{"formula": "aluminum vanadium oxide AlVO₃", "sg": "R-3", "xc": "r2SCAN+U, with HSE06's ε∞", "highest vibration at Γ, with the longitudinal shift [cm⁻¹]": 821, "largest principal refractive index": 2.11}